r2SCAN with semicore states run on amorphous In-Ga-Zn oxide (In:Ga:Zn = 1:1:4), O atom (bonded to 1 In, 1 Ga and 1 Zn at 1.86 to 2.14 Å), defect-free, quenched sample 4 (remark: such values missed their lab check; a learned potential made the glass) finished: ¹⁷O NMR quadrupolar coupling parameter C_Q = 4.78 MHz
RPBE//r2SCAN+rVV10 run on hydrogen-passivated (2×1) reconstruction of the germanium (001) surface, outside the reaction site, reaction SiH3* + H* → SiH2* + H2(g) (elimination from an adsorbed fragment; the group's H leaves with the other site's H) at neighbouring atoms of two dimers in one row (Ge-SiH3 and Ge-H), 2.56 nm² cell (remark: not checked against measurements) finished: reaction energy to the separated products at the best site found = 0.80 eV
r2SCAN+rVV10 run on bare monoclinic HfO2(-111), band of the antisymmetric C-H stretch of CH3 bonded to Si (6 modes per cell) at the reacting site after the step SiMe3(NMe2) → SiMe3* + NMe2*, 1.3 nm² cell (remark: not checked against measurements; the product may have lower forms) finished: infrared band strength per cell for out-of-plane polarisation = 23 km/mol
r2SCAN+rVV10 on rescaled rev-vdW-DF2 geometries run on surface-bound atomic hydrogen on rhodium (110), 1.6 H atoms/nm², most stable site (remark: the same calculation in rev-vdW-DF2 missed its lab check on pure metals) finished: reaction energy for 1/2 H2(g) → H(ads) (negative means exothermic) = -0.49 eV
r2SCAN with a full core hole run on amorphous InGaZnO4, O atom (neighbours Ga at 1.87 Å (which has 4 O), Zn at 2.09 Å (3 O), In at 2.09 Å (6 O); 3.26 Å from the defect) at an O vacancy (charge 0; the missing O was bonded to 2 Ga and 1 Zn; nearest metals Ga at 2.3 Å, Zn at 2.7 Å, Ga at 3.1 Å, Ga at 3.2 Å and Zn at 3.5 Å) (remark: such values missed their lab check; a learned potential made the glass; includes a lasting rearrangement of the glass) finished: chemical shift of the O K absorption edge onset vs. the same atom with the defect absent = -0.87 eV, O K-edge absorption centroid shift relative to the same atom without the defect = -0.09 eV
B2GP-PLYP-D3(BJ)//ωB97X-D3(BJ) run on the gas-phase dissociative ionization e⁻ + ZrCl(OMe) → ZrCl⁺ + OCH3 + 2 e⁻ (remark: not checked against measurements; a ground state's spin is unsure) finished: thermochemical onset at 0 K = 11.85 eV
binary-encounter-Bethe (BEB) theory on Hartree-Fock orbitals with an ωB97M-V threshold run on gaseous Ta(NEt)Cl3, name: trichloro(ethylimido)tantalum (remark: not checked against measurements; Hartree-Fock's electronic state may differ from DFT's) finished: ionization rate constant K_iz for Maxwellian electrons at T_e = 2 eV = 3.7e-16 m³/s, ionization rate constant K_iz for Maxwellian electrons at T_e = 3 eV = 3.3e-15 m³/s, ionization rate constant K_iz for Maxwellian electrons at T_e = 5 eV = 2.4e-14 m³/s, ionization rate constant K_iz for Maxwellian electrons at T_e = 10 eV = 1.3e-13 m³/s
transition-state theory on CCSD(T)//PBE0-D3(BJ) run on the gas-phase reaction SrCp2 + HF → SrCpF + CpH (remark: not checked against measurements; the saddle lies below the separated products; the reactants first form a complex; the barrier from the reactants' complex may be much higher) finished: base-10 logarithm of the per-molecule reaction rate in s⁻¹ at 200 °C and p(co-reactant) = 100 Pa = 6.5, base-10 logarithm of the per-molecule reaction rate in s⁻¹ at 300 °C and p(co-reactant) = 100 Pa = 5.9, base-10 logarithm of the per-molecule reaction rate in s⁻¹ at 400 °C and p(co-reactant) = 100 Pa = 5.5
transition-state theory on rev-vdW-DF2//r2SCAN+rVV10 run on OH-terminated amorphous SiO2 (4.1 OH nm⁻²), reaction BuPO3H2 → O2P(OH)Bu* + H* (by O-H scission, opening one of the surface's Si-O bonds; BuPO3H2 = butylphosphonic acid), 1.45 nm² cell, gas at 10 Pa (remark: this method missed its lab check on sticking probabilities; an unconfirmed saddle; one patch of a glass that a learned potential made; the slab has a lower form; with estimated vibrations) finished: log10 of the rate constant from the adsorbed state in s⁻¹ at 250 °C = 7.3
PBEsol ΔSCF on r2SCAN+rVV10 geometries run on Ru(0001), with a quarter layer of O in hcp hollows (2×2), C atom (in C4H12N2Si; bonded to 3 H and N; C-N 1.46 Å; one of 2 alike) of reacted SiH2(NMe2)2 (split into C4H12N2Si (on O and Ru) and 2 × H (on Ru)), coverage 0.99 per nm² (remark: its lab check passed, but had no case like this; other products may be lower; the hole is probably overscreened in this small cell) finished: E_B(C 1s) (E_F = 0, calibrated to one experimental line) = 285.37 eV
ωB97M-V/C-PCM//B3LYP-D4 with no outer waters run on [Zn(H2O)6]²⁺(aq) + NH2OH(aq) ⇌ [Zn(NH2OH)(H2O)5]²⁺(aq) + H2O, ligand, in any protonation state: hydroxylamine (remark: the same calculation in ωB97M-V/SMD missed its lab check; a structure keeps a stray imaginary mode) finished: log10 of the stability constant at 25 °C = 1.1
r2SCAN run on amorphous InGaZnO_x (In/Ga/Zn molar ratio 1/1/2), O atom (bonded to 4 Zn; 3.18 Å from the defect) at an O vacancy (charge 0; the missing O was bonded to 2 Ga and 1 Zn; nearest metals Ga at 1.6 Å, Ga at 1.6 Å, Zn at 2.4 Å, Zn at 3.2 Å and Zn at 3.6 Å) (remark: not checked against measurements; a learned potential made the glass; with the core hole its sign may differ) finished: O 1s binding energy shift in the initial-state approximation, relative to the O mean in the pristine film = 0.00 eV, O 1s binding energy shift without final-state effects, relative to the same atom in the absence of the defect = 0.18 eV